Formula & System & Functional & Remark & Result \\
\hline
MgZnO$_{2}$ (Pmc21) with 6.25% of the Zn sites occupied by Nb (1.3×10²¹ cm⁻³) & ordered alloy, periodic array of neutral dopants, at the undoped r2SCAN lattice, no spin-orbit coupling & HSE06 on r2SCAN geometries & not checked against measurements; one dopant per cell can't show mixed charge states & number of conduction-band electrons per donor 1 \\
β-Ga2O3 (C2/m) with Ta on 2.5% of the Ga sites (9.5×10²⁰ cm⁻³) & periodic array of neutral dopants, site beside 6 O, at the undoped r2SCAN lattice, site symmetry m, no spin-orbit coupling & DFT-r2SCAN & not checked against measurements; one dopant per cell can't show mixed charge states & number of conduction-band electrons per donor 1 \\
AlAs (space group F-43m) doped with 6.8×10²⁰ cm⁻³ Si occupying 3.12% of the Al sublattice & periodic array of neutral dopants, at the undoped r2SCAN lattice, no spin-orbit coupling & DFT-r2SCAN & not checked against measurements & number of conduction-band electrons per donor 1 \\
substitutionally Ti-doped Zn$_{2}$SnO$_{4}$ (P$_{4122}$) (6.25% of Zn sites, 1.5×10²¹ cm⁻³) & periodic array of neutral dopants, site beside 6 O, at the undoped r2SCAN lattice, site symmetry 2, no spin-orbit coupling & TASK on r2SCAN geometries & not checked against measurements; one dopant per cell can't show mixed charge states & number of conduction-band electrons per donor 1 \\
GaN (P63mc) at a doping level of 2.7×10²¹ cm⁻³ (6.25% substitution of Ga by Ti) & periodic array of neutral dopants, at the undoped r2SCAN lattice, site symmetry m, no spin-orbit coupling & LAK on r2SCAN geometries & not checked against measurements; another form is close in energy, and other methods may prefer it; one dopant per cell can't show mixed charge states; dopant states pin the Fermi level, so the carrier count is an estimate & number of conduction-band electrons per donor 0.06 \\
cubic SrTiO$_{3}$ (Pm-3m) with Sb at 3.7% of the Ti positions and a dopant density of 6.2 × 10²⁰ /cm³ & periodic array of neutral dopants, at the undoped r2SCAN lattice, no spin-orbit coupling & TASK on r2SCAN geometries & not checked against measurements; forms that distort the whole host were lower & number of conduction-band electrons per donor 1 \\
P-4m2 phase of GaAlAs$_{2}$ with selenium substituted for 3.12% of its arsenic atoms (6.8×10²⁰ dopants per cm³) & ordered alloy, periodic array of neutral dopants, at the undoped r2SCAN lattice, no spin-orbit coupling & TASK on r2SCAN geometries & not checked against measurements & number of conduction-band electrons per donor 1 \\
AlP (space group F-43m) doped with 7.6×10²⁰ cm⁻³ Si occupying 3.12% of the Al sublattice & periodic array of neutral dopants, at the undoped r2SCAN lattice, no spin-orbit coupling & LAK on r2SCAN geometries & not checked against measurements & number of conduction-band electrons per donor 1 \\
substitutionally W-doped Zn$_{2}$SnO$_{4}$ (P$_{4122}$) (12.5% of Sn sites, 1.5×10²¹ cm⁻³) & periodic array of neutral dopants, at the undoped r2SCAN lattice, no spin-orbit coupling & DFT-r2SCAN & not checked against measurements; one dopant per cell can't show mixed charge states; dopant states pin the Fermi level, so the carrier count is an estimate & number of conduction-band electrons per donor 0.20 \\
MgZnO2 (Pmc21) with Si on 3.12% of the Mg sites (6.6×10²⁰ cm⁻³) & ordered alloy, periodic array of neutral dopants, at the undoped r2SCAN lattice, no spin-orbit coupling & DFT-r2SCAN & not checked against measurements & number of conduction-band electrons per donor 2 \\
BP (space group F-43m) doped with Te to 2.7×10²¹ cm⁻³ (6.25% substitution of P) & periodic array of neutral dopants, at the undoped r2SCAN lattice, no spin-orbit coupling & HSE06 on r2SCAN geometries & not checked against measurements & number of conduction-band electrons per donor 1; calculated host bandgap before doping 1.962 eV \\
R3m InGaZnO$_{4}$ with 11.1% of the In atoms replaced by Te (1.4×10²¹ cm⁻³) & crystal with Ga and Zn in separate layers, periodic array of neutral dopants, at the undoped r2SCAN lattice, site symmetry m, no spin-orbit coupling & LAK on r2SCAN geometries & not checked against measurements; another form is close in energy, and other methods may prefer it; one dopant per cell can't show mixed charge states & number of conduction-band electrons per donor 1 \\
GaAlAs2 (P-4m2) with Si on 6.25% of the Ga sites (6.8×10²⁰ cm⁻³) & ordered alloy, periodic array of neutral dopants, at the undoped r2SCAN lattice, no spin-orbit coupling & LAK on r2SCAN geometries & not checked against measurements & number of conduction-band electrons per donor 1 \\
Zn2SnO4 (P4122) with In on 3.12% of the Zn sites (7.7×10²⁰ cm⁻³) & periodic array of neutral dopants, site beside 6 O, at the undoped r2SCAN lattice, site symmetry 2, no spin-orbit coupling & LAK on r2SCAN geometries & not checked against measurements; another form is close in energy, and other methods may prefer it & number of conduction-band electrons per donor 1 \\
GaP (space group F-43m) doped with 3.9×10²⁰ cm⁻³ Te occupying 1.56% of the P sublattice & periodic array of neutral dopants, at the undoped r2SCAN lattice, no spin-orbit coupling & TASK on r2SCAN geometries & not checked against measurements & number of conduction-band electrons per donor 1 \\
cubic SrTiO$_{3}$ (Pm-3m) containing 1.0×10²¹ cm⁻³ substitutional H on O sites (2.08% site fraction) & periodic array of neutral dopants, at the undoped r2SCAN lattice, no spin-orbit coupling & TASK on r2SCAN geometries & not checked against measurements & number of conduction-band electrons per donor 1 \\
In$_{2}$O$_{3}$:I (Ia-3, 4.17% of O sites, [I] = 1.9×10²¹ cm⁻³) & periodic array of neutral dopants, at the undoped r2SCAN lattice, no spin-orbit coupling & HSE06 on r2SCAN geometries & not checked against measurements & number of conduction-band electrons per donor 1; calculated host bandgap before doping 2.587 eV \\
BAs (space group F-43m) doped with Te to 1.1×10²¹ cm⁻³ (3.12% substitution of As) & periodic array of neutral dopants, at the undoped r2SCAN lattice, no spin-orbit coupling & HSE06 on r2SCAN geometries & not checked against measurements & number of conduction-band electrons per donor 1; calculated host bandgap before doping 1.820 eV \\